PET-OMAD-S (machine-learned potential) run on ordered AgAl₀.₇₅In₀.₂₅ (P6̄m2, #187) finished: heat of formation = -0.03 eV/atom
MACE-MPA-0 (machine-learned potential) run on SnGe2Bi3Sb3Se12, sheet finished: heat of formation = -0.31 eV/atom
r²SCAN run on Al₂NP (P3m1, #156), (112̄0) face, slab thickness = 8.7 Å finished: surface energy per unit area = 0.37 J/m2
GGA-PBE run on Ga₃PAsSb (P3m1, #156), (112̄0) face, slab thickness = 4.1 Å finished: CBM depth below vacuum = 3.79 eV
LDA run on gamma-CuTi, neutral missing Ti atom (v(Ti)), 32-atom cell, Ti-rich growth conditions (remark: doubtful: it includes the strain energy of another functional's geometry) finished: formation energy = 3.41 eV
AM05 run on NiPt₂Co (Pmmm, #47) finished: magnetic moment = 0.84 μ_B/atom
r²SCAN run on wurtzite tin monocarbide finished: highest phonon frequency at q = 0 for the cell used in the calculation = 647.5 cm⁻¹
LAK run on orthorhombic disilver sulfate (Fddd, #70), (001) face, slab thickness = 12.3 Å finished: CBM depth below vacuum = 4.79 eV